First-principles data

When the band of the O-H stretch of OH bonded to Hf and Mo (one mode per cell) at the reacting site after the step O-MoF5* + H2O → O-MoF4(OH)* + HF (earlier: MoF6 binds at O-H and loses F as HF) on hydroxylated monoclinic HfO2(-111), with 2.3 terminal OH and 2.3 bridging OH per nm² (1.3 nm² cell) is calculated with r2SCAN+rVV10 (remark: not checked against measurements; other bonds also changed, which the equation doesn't show; the product may have lower forms), the IIR per cell (E ⊥ surface) is 27 km/mol.
We ran rev-vdW-DF2 on the band of the rock of CH3 bonded to three Mo (the higher in wavenumber of 2 such; one mode per cell) at the reacting site after the step AlMe3 → AlMe2* + Me* on pristine Mo(110) slab (cell area 1.1 nm²) (remark: not checked against measurements; the product may have lower forms) and found that its IIR per cell (E ⊥ surface) is 0.0 km/mol.
We ran r2SCAN+rVV10 on the band of the antisymmetric Hf-Cl stretch of Cl bonded to Hf (mixed with the symmetric Hf-N stretch of NH2 bonded to Hf and Si; one mode per cell) at the reacting site after the step N-H* + HfCl4 → N-HfCl3* + HCl on NH₂-terminated α-cristobalite SiO₂(101) (4.9 NH₂/nm²) (cell area 1.6 nm²) (remark: not checked against measurements; one of several forms of this termination; the product may have lower forms; less sure, as it couples to atoms that were held) and found that its IIR per cell (E ⊥ surface) is 17 km/mol.
When the band of the wag of SiH2 bonded to N and O (mixed with the scissor of SiH2 bonded to N and O; one mode per cell) at the reacting site before the step O-H* + O-SiH2(NEt2)* → (O)2SiH2* + HNEt2 (earlier: SiH2(NEt2)2 binds at O-H and loses NEt2 as HNEt2) on a-InGaZnO₄ (6.9 OH/nm²) (cell area 1.2 nm²) is calculated with r2SCAN+rVV10 (remark: not checked against measurements; one small patch, and a learned potential made the glass), the IIR per cell (E ⊥ surface) is 0.0 km/mol.
When the band of the antisymmetric deformation of CH3 bonded to two Si (mixed with the antisymmetric deformation of CH3 bonded to N; the higher in wavenumber of 2 such; one mode per cell) at the reacting site after the step SiMe3(NMe2) → SiMe3* + NMe2* on clean β-Si₃N₄(0001) surface (cell area 1.5 nm²) is calculated with DFT (PBEsol) (remark: not checked against measurements; the product may have lower forms; rough, from few k-points), the per-cell infrared absorption intensity summed over x and y in the surface plane is 19 km/mol.
We ran r2SCAN+rVV10 on the band of the skeletal bend at N bonded to two C and two Cu (mixed with the rock of CH3 bonded to N; symmetric Cu-N stretch of N bonded to two C and two Cu; one mode per cell) at the reacting site after the step SiMe3(NMe2) → SiMe3* + NMe2* on pristine Cu(100) slab (cell area 1.0 nm²) (remark: not checked against measurements; the product may have lower forms) and found that its IIR per cell (E ⊥ surface) is 0.3 km/mol.
When the band of the bend of GeH bonded to three Ge (2 modes per cell) at the reacting site after the step S-H* + MoO2Cl2 → S-MoO2Cl* + HCl on Ge(100)-(2×1), with one SH and one H on each dimer, and every SH on the same side of the row (1.3 nm² cell) is calculated with r2SCAN+rVV10 (remark: not checked against measurements; the product may have lower forms), the IIR per cell (E ⊥ surface) is 0.2 km/mol.
When the band of the bend of CH bonded to two C and Si (mixed with the bend of CH bonded to two C; C-C stretch of CH bonded to two C; the highest in wavenumber of 3 such; one mode per cell) at the reacting site after the step Si-H* + CoCp2 → Si-C5H5* + CoH(C5H5) on Si(100)-(2×1) with the dangling bond of each dimer atom saturated by H (cell area 1.2 nm²) is calculated with DFT (PBEsol) (remark: not checked against measurements; the product may have lower forms), the IIR per cell (E ⊥ surface) is 0.3 km/mol.
We ran DFT (PBEsol) on the band of the bend of OH bonded to Al and Hf (the higher in wavenumber of 2 such; one mode per cell) at the reacting site after the step O-H* + HfCl4 → O-HfCl3* + HCl on AlN(10-10), with one OH on each top Al and one H on each top N (0.9 nm² cell) (remark: not checked against measurements; the product may have lower forms; rough, from few k-points) and found that its per-cell infrared absorption intensity summed over x and y in the surface plane is 330 km/mol.
When the band of the rock of CH2 bonded to two C (the lower in wavenumber of 2 such; 2 modes per cell) at the reacting site after the step Ru(EtCp)2 → C14H17Ru* + H* (Ru(EtCp)2 dissociates at a C-H bond of an ethyl's CH3) on bare Ir(111) (1.0 nm² cell) is calculated with DFT (PBEsol) (remark: not checked against measurements; the product may have lower forms), the IIR per cell (E ⊥ surface) is 2.1 km/mol.
We ran DFT (PBEsol) on the band of the C-H stretch of CH3 bonded to N (the 2nd highest in wavenumber of 3 such; one mode per cell) at the reacting site after the step SiMe3(NMe2) → SiMe3* + NMe2* on bare h-La₂O₃(0001) (cell area 1.2 nm²) (remark: not checked against measurements; the product may have lower forms; rough, from few k-points) and found that its per-cell infrared absorption intensity summed over x and y in the surface plane is 290 km/mol.
When the band of the Hf-Cl stretch of Cl bonded to Hf (one mode per cell) at the reacting site before the step O-HfCl3* + H2O → O-HfCl2(OH)* + HCl (earlier: HfCl4 binds at O-H and loses Cl as HCl) on hydroxylated monoclinic ZrO2(-111), with 4.5 bridging OH per nm² (1.3 nm² cell) is calculated with DFT (PBEsol) (remark: not checked against measurements; less sure, as it couples to atoms that were held; rough, from few k-points), the per-cell infrared absorption intensity summed over x and y in the surface plane is 98 km/mol.
We ran DFT (PBEsol) on the band of the Ga-N stretch of N bonded to two C and Ga (mixed with the antisymmetric Ga-N stretch of N bonded to three Ga and Si; one mode per cell) at the reacting site after the step SiMe3(NMe2) → SiMe3* + NMe2* on bare GaN(10-10) surface with no adsorbates (cell area 1.0 nm²) (remark: not checked against measurements; the product may have lower forms; rough, from few k-points) and found that its per-cell infrared absorption intensity summed over x and y in the surface plane is 110 km/mol.
When the band of the symmetric N-C stretch of CH3 bonded to N (mixed with the rock of CH3 bonded to N; the higher in wavenumber of 2 such; one mode per cell) at the reacting site after the step SiMe2(NMe2)2 → SiMe2(NMe2)* + NMe2* on bare (0001) surface of α-Al₂O₃ (cell area 1.4 nm²) is calculated with r2SCAN+rVV10 (remark: not checked against measurements; other bonds also changed, which the equation doesn't show; the product may have lower forms), the IIR per cell (E ⊥ surface) is 51 km/mol.